First-principles data

rhombohedral HgIn2Te2 in R-3m, rhombohedral by r²SCAN+rVV10 → ΔHf -0.25 eV/atom
orthorhombic La5Ni2Al3 in Cmcm, orthorhombic, element: Al by r²SCAN, with a core hole → average Al 2p3/2 binding energy (core-hole method) 71.35 eV, ΔEB of Al 2p3/2 (max − min over sites) 0.09 eV
monoclinic Na2Bi4O7 in C2/c, monoclinic, (110) surface by r²SCAN+rVV10 → specific surface energy 0.36 J m-2
hexagonal Rb3O in P6_3/mcm, hexagonal by DFT (r2SCAN) → width of the transparency window above the lowest plasmon 0.15 eV, energy width of the hyperbolic regime 0.00 eV, chroma in the L*a*b* color space 28, CIE 1976 lightness (L*) 40, CIELAB red–green component 4, color coordinate b* 27
tetragonal TlIn3Se4 in I422, tetragonal by r²SCAN+rVV10 → magnetic moment per atom 0.00 μB per atom
rhombohedral ZnAlSbTe in R3m, rhombohedral, (11-20) surface by DFT (r2SCAN) → specific surface energy 0.48 J m-2
monoclinic ScTi2O5 in C2/c, monoclinic by DFT (r2SCAN) (remark: the magnetic order is undecided) → magnetic moment per atom 0.12 μB per atom
orthorhombic Ho3Cu4Ge4 in Immm, orthorhombic by DFT (r2SCAN) → mass per unit volume 9.13 g/cm³, decomposition energy (negative if stable) -30 meV per atom, DOS(EF) 0.19 per eV per atom
monoclinic Cu2ZnGeSeS3 in Cm, monoclinic by Boltzmann equation in r²SCAN → fraction of the phonon thermal conductivity carried by interband tunneling at room temperature (r2SCAN BTE) 1.76 %, ratio of largest to smallest principal lattice thermal conductivity at room temperature from the phonon Boltzmann equation at the r²SCAN level 1.18, lowest directional κL at room temperature (r2SCAN, phonon BTE) 6.72 W/(m K), average relative linewidth ⟨Γ/ω⟩ at room temperature from the r2SCAN phonon Boltzmann equation 2.40 %, orientationally averaged κ_lat at room temperature from r2SCAN 7.19 W/(m K)
tetragonal Ta4MoAs4 in I4/m, tetragonal by DFT (r2SCAN) → incompressibility 139 GPa
Mg2Ge3O8 in C2/m by G0W0 with spin-orbit coupling → calculated band gap Eg 6.33 eV
CsCl-type YAg by isotropic Eliashberg theory in r²SCAN → r2SCAN superconducting transition temperature from isotropic Eliashberg theory including any spin-orbit correction 0.0 K
Ti5Sn2 in R-3m by DFT (r2SCAN) → average volume per atom 18.5 A^3/atom
orthorhombic ZnFeGaO4 in Imma, orthorhombic, gap: own, wavelength: 248, period: 100, width: 30, height: 150 by Meep, on r²SCAN with the gap of VASP's r²SCAN → wire-grid extinction ratio (ER) at λ = 248 nm 19.2 dB, WGP transmission T (λ = 248 nm) 52 %
hexagonal LiCdGe in P-6m2, hexagonal by DFT (r2SCAN) → mass per unit volume 5.51 g/cm³, decomposition energy (negative if stable) 11 meV per atom, atomisation energy per atom 2.39 eV/atom, DOS(EF) 0.16 per eV per atom
tetragonal La2IrO6 in P4_2/mnm, tetragonal by DFT (r2SCAN) → average volume per atom 15.4 A^3/atom